Calculated properties

Compound & System & Theory & Remark & Thermochemical threshold energy at 0 K [eV] \\
\hline
the gas-phase ion-pair formation e⁻ + Mo(NtBu)2Cl2 → Mo(NtBu)2Cl⁺ + Cl⁻ + e⁻ & - & ωB97M-V//ωB97X-D3(BJ) & not checked against measurements & 7.92 \\
the gas-phase dissociative ionization e⁻ + ZnCl(iPr-amd) → Zn(iPr-amd)⁺ + Cl + 2 e⁻ & iPr-amd: N,N'-diisopropylacetamidinato & PBE0-D3(BJ)//ωB97X-D3(BJ) & not checked against measurements & 11.02 \\